diamond cubic Si in Fd-3m, C on Si's site next to interstitial N, in its lowest form at each charge / HSE06 / lowest principal value of the defect elastic dipole, q = -1, Fermi energy at the valence-band maximum (expansion positive): -15.7 eV / second-largest principal value of the elastic dipole tensor Pij at q = -1 with the Fermi level at the valence band edge (positive sign for expansion): -15.0 eV / P_max(q = -1, EF = E_VBM), largest eigenvalue of the elastic dipole tensor (positive = expansion): 2.2 eV
4H-SiC in P63mc, Tc on Si's site, in its lowest form at each charge / HSE06 (remark: not checked against measurements) / lowest principal value of the force dipole tensor at defect charge q = 0 (positive when it dilates the crystal): 6.3 eV / middle principal value of the elastic dipole tensor Pij at q = 0 (positive = expands the crystal): 8.7 eV / P1 in the 0 charge state (elastic dipole principal values ordered P1 ≥ P2 ≥ P3, positive for dilatation of the crystal): 11.4 eV
baddeleyite-type HfO2, Pb_Hf, in its lowest form at each charge / r2SCAN (remark: not checked against measurements) / lowest principal value of the defect elastic dipole, q = -2, Fermi energy at the valence-band maximum (expansion positive): 15.9 eV / second-largest principal value of the elastic dipole tensor Pij at q = -2 with the Fermi level at the valence band edge (positive sign for expansion): 21.2 eV / P_max(q = -2, EF = E_VBM), largest eigenvalue of the elastic dipole tensor (positive = expansion): 29.4 eV